Calculated properties

When Mn_V in trirutile Ta2VO6 (1 in 4) is calculated with HSE06 (remark: not the ground state; doubtful: it includes the strain energy of another functional's geometry), the substitution energy is 1.2 eV.
We ran GGA-PBEsol on a neutral Ni vacancy (next to 8 Ni and 4 Pd) in WPdNi6 (P4/mmm) (32-atom cell) and found that its density of states within about 0.4 eV of the Fermi level is 1.102 states/eV per atom, its spin polarisation near the Fermi level is -5.42 % and its largest spin moment on one atom is 0.585 μB.
We ran HSE06 on the (100) surface plane of Zr-Rh-Ag compound Zr2Rh2Ag (P4/mbm, No. 127) (3.7 Å film) and found that its work function is 3.9 eV.
We ran LDA on a sheet of In2Ga4Te5Se (remark: doubtful) and found that its ionization energy is 5.2 eV.
We ran GGA-PBEsol on barium tin sulfide (Ba4SnS5) (I4/m, No. 87) (remark: doubtful) and found that its reflectance at 589 nm is 20.22 % and its extinction coefficient at 589 nm is 0.057.
When the (110) surface plane of tantalum monoxide (Pm-3m, No. 221) (9.9 Å film) is calculated with r²SCAN-L, the density of states within about 0.2 eV of the Fermi level is 0.550 states/eV per atom.
When tantalum vanadium silicide (TaVSi) (Pnma, No. 62) is calculated with GGA-PBEsol, the energy of formation is -0.7 eV/atom.
We ran HSE06 on Ti5VC2N4 (Cm, No. 8) and found that its density of states within about 0.4 eV of the Fermi level is 0.280 states/eV per atom.